First-principles data

According to LC-ωPBE-D3(BJ)/SMD//B3LYP-D4, the aqueous Ti(OH)2F-OTi(OH)3 + H3PO4 reaction (Ti–O cleavage, TiO2 cluster model) (extra explicit H2O: 3, etchant: 1 mol/L, path: alternative to lowest found, mechanism: metal binds incoming group first) (remark: this method missed its lab check; rough, as a constrained structure stands in for a saddle; the metal has fewer neighbors than in many solids, so may react far more easily than its film; the metal may hold too few waters; ωB97M-V's barriers on metals are below measured ones; forms with a further bridge, which can be much lower, were left out) has an overall free-energy barrier ΔG‡ (25 °C, largest climb from the reactants or any earlier minimum) of 50.4 kJ mol⁻¹.
According to PBE0-D3(BJ)/SMD//B3LYP-D4, the Si(OH)3-GeH3 + HO2⁻ reaction in aqueous solution (Si–Ge bond oxidation, SiGe cluster model) (3 extra explicit H2O, [etchant] = 1 M, multistep oxidation pathway) (remark: this method missed its lab check; ωB97M-V's barriers for Ge and SiGe are far above those from measured etch rates) has an overall free-energy barrier ΔG‡ (25 °C, largest climb from the reactants or any earlier minimum) of 45.4 kJ mol⁻¹ and a log10(k_Eyring/s⁻¹) per bond at 25 °C with 1 mol/L etchant of 4.8.
At the LC-ωPBE-D3(BJ)/SMD//B3LYP-D4 level, the rupture of the Si–N linkage of Si(OH)3-NH2, a molecular model of silicon nitride, by HF together with H3PO4 in aqueous medium (1 M pre-complexed etchant, +3 explicit H2O, associative route) (remark: this method missed its lab check; ωB97M-V's Si-N barriers are far below those from measured etch rates) shows an overall free-energy barrier ΔG‡ (25 °C, largest climb from the reactants or any earlier minimum) of 31.6 kJ mol⁻¹ and a decadic logarithm of the Eyring–Polanyi rate per bond in s⁻¹ at 25 °C with the pre-formed etchant complex at 1 mol dm⁻³ of 7.2.
At the DLPNO-CCSD(T)/CBS//B3LYP-D4 plus ωB97M-V/SMD solvation level, Si–N bond cleavage in the silicon nitride cluster model SiF3-NHSiH3 by two HF molecules in aqueous solution (1 M pre-complexed etchant, +3 explicit H2O, associative route) (remark: this method missed its lab check; rough, as its top isn't a saddle; ωB97M-V's Si-N barriers are far below those from measured etch rates) shows an overall free-energy barrier ΔG‡ (25 °C, largest climb from the reactants or any earlier minimum) of 40.9 kJ mol⁻¹ and a decadic logarithm of the Eyring–Polanyi rate per bond in s⁻¹ at 25 °C with the pre-formed etchant complex at 1 mol dm⁻³ of 5.6.
According to r²SCAN-D4/SMD//B3LYP-D4, Si–N bond cleavage in Si(OH)3-NHCH3 (a cluster model of SiCN) by HF2⁻ in aqueous solution (3 added explicit waters, c(etchant) = 1 mol/L, along the associative path) (remark: this method missed its lab check; ωB97M-V's Si-N barriers are far below those from measured etch rates) has an overall free-energy barrier ΔG‡ (25 °C, largest climb from the reactants or any earlier minimum) of 25.1 kJ mol⁻¹ and a log10(k_Eyring/s⁻¹) per bond at 25 °C with 1 mol/L etchant of 8.4.
At the ωB97M-V/C-PCM//B3LYP-D4 level, the GeH(GeH3)2–H + HF reaction in water (Ge–H cleavage, germanium cluster model) (2 more waters included explicitly, 1 mol dm⁻³ etchant, proceeds directly with no adduct) (remark: this method missed its lab check; ωB97M-V's barriers for Ge and SiGe are far above those from measured etch rates) shows an overall free-energy barrier ΔG‡ (25 °C, largest climb from the reactants or any earlier minimum) of 174.6 kJ mol⁻¹ and a log10(k_Eyring/s⁻¹) per bond at 25 °C with 1 mol/L etchant of -17.8.
According to LC-ωPBE-D3(BJ)/SMD//B3LYP-D4, the aqueous cleavage of the Si-H bond of Si(GeH3)(SiH3)2-H (a cluster model of SiGe) by OH⁻ (3 further explicit waters, etchant at 1 mol/L, an alternative to the lowest path found, associative path) (remark: this method missed its lab check) has an overall free-energy barrier ΔG‡ (25 °C, largest climb from the reactants or any earlier minimum) of 89.6 kJ mol⁻¹.
According to r²SCAN-D4/SMD//B3LYP-D4, the aqueous cleavage of the Si-Si bond of Si(SiH3)F2-SiH3 (a cluster model of silicon) by HCl (3 further explicit waters, etchant at 1 mol/L, its parts already together, associative path) (remark: this method missed its lab check) has an overall free-energy barrier ΔG‡ (25 °C, largest climb from the reactants or any earlier minimum) of 115.9 kJ mol⁻¹ and a decadic logarithm of the Eyring–Polanyi rate per bond in s⁻¹ at 25 °C with the pre-formed etchant complex at 1 mol dm⁻³ of -7.5.
According to LC-ωPBE-D3(BJ)/SMD//B3LYP-D4, aqueous Si–C hydrolysis by H2O in SiC or SiCO modeled as a Si(CH2SiH3)F2-CH2SiH3 cluster (direct pathway with no adduct intermediate, in pure water, 3 extra water molecules treated explicitly) (remark: this method missed its lab check) has an overall free-energy barrier ΔG‡ (25 °C, largest climb from the reactants or any earlier minimum) of 169.8 kJ mol⁻¹ and a decadic logarithm of the Eyring–Polanyi rate per bond in s⁻¹ at 25 °C in neat water of -17.0.
According to LC-ωPBE-D3(BJ)/SMD//B3LYP-D4, In–N bond cleavage in In(OH)F(H2O)-NHIn(OH)2(H2O) (a cluster model of InN) by HF2⁻ in aqueous solution (3 additional explicit waters, etchant concentration 1 mol/L, via initial coordination of the entering group to the metal) (remark: this method missed its lab check; the metal has fewer neighbors than in many solids, so may react far more easily than its film; the metal may hold too few waters; ωB97M-V's barriers on metals are below measured ones; forms with a further bridge, which can be much lower, were left out) has an overall free-energy barrier ΔG‡ (25 °C, largest climb from the reactants or any earlier minimum) of 73.6 kJ mol⁻¹ and a log10(k_Eyring/s⁻¹) per bond at 25 °C with 1 mol/L etchant of -0.1.
According to ωB97M-V/C-PCM//B3LYP-D4, the aqueous cleavage of the Si-O bond of Si(OH)3-OSiH3 (a cluster model of SiO2) by H3PO4 with H3O⁺ (3 further explicit waters, etchant at 1 mol/L, its parts already together, associative path) (remark: this method missed its lab check; a lower path may exist) has an overall free-energy barrier ΔG‡ (25 °C, largest climb from the reactants or any earlier minimum) of 79.3 kJ mol⁻¹ and a decadic logarithm of the Eyring–Polanyi rate per bond in s⁻¹ at 25 °C with the pre-formed etchant complex at 1 mol dm⁻³ of -1.1.
According to r²SCAN-D4/SMD//B3LYP-D4, H3O⁺-assisted hydrolysis of Si(OSiH3)2Cl–OSiH3 (a cluster mimicking SiO2) at the Si–O bond in water (associative alternative to the lowest reaction path identified, at 1 M etchant with 3 more explicit waters) (remark: this method missed its lab check; a structure keeps a stray imaginary mode; probably too high, as the hydronium must stay beside the bond) has an overall free-energy barrier ΔG‡ (25 °C, largest climb from the reactants or any earlier minimum) of 122.5 kJ mol⁻¹.
At the ωB97M-V/C-PCM//B3LYP-D4 level, H3O⁺-assisted hydrolysis of Si(OH)3–OSi(OH)F2 (a cluster mimicking SiO2) at the Si–O bond in water (3 added explicit waters, c(etchant) = 1 mol/L, along the associative path) (remark: this method missed its lab check; probably too high, as the hydronium must stay beside the bond) shows an overall free-energy barrier ΔG‡ (25 °C, largest climb from the reactants or any earlier minimum) of 86.8 kJ mol⁻¹ and a log10(k_Eyring/s⁻¹) per bond at 25 °C with 1 mol/L etchant of -2.4.
At the ωB97M-V/C-PCM//B3LYP-D4 level, the aqueous Si(OSiH3)2(OH)-OSiH3 + HCl reaction (Si–O cleavage, SiO2 cluster model) (with 3 extra waters treated explicitly, 1 mol L⁻¹ preassembled etchant, direct pathway involving no adduct) (remark: this method missed its lab check) shows an overall free-energy barrier ΔG‡ (25 °C, largest climb from the reactants or any earlier minimum) of 87.2 kJ mol⁻¹ and a decadic logarithm of the Eyring–Polanyi rate per bond in s⁻¹ at 25 °C with the pre-formed etchant complex at 1 mol dm⁻³ of -2.5.
According to DLPNO-CCSD(T)/CBS//B3LYP-D4 plus ωB97M-V/SMD solvation, the aqueous cleavage of the Si-Si bond of SiH(SiH3)2-SiH3 (a cluster model of silicon) by HF (3 further explicit waters, etchant at 1 mol/L, an alternative to the lowest path found, associative path) (remark: this method missed its lab check) has an overall free-energy barrier ΔG‡ (25 °C, largest climb from the reactants or any earlier minimum) of 136.1 kJ mol⁻¹.
According to r²SCAN-D4/SMD//B3LYP-D4, the Si-Si bond oxidation step with HO2⁻(aq) for SiHF-Si on a (100)-like edge of a ten-atom cage cluster cut from bulk Si and terminated with H (3 extra explicit H2O, [etchant] = 1 M, multistep oxidation pathway) (remark: this method missed its lab check) has an overall free-energy barrier ΔG‡ (25 °C, largest climb from the reactants or any earlier minimum) of 22.0 kJ mol⁻¹ and a log10(k_Eyring/s⁻¹) per bond at 25 °C with 1 mol/L etchant of 8.9.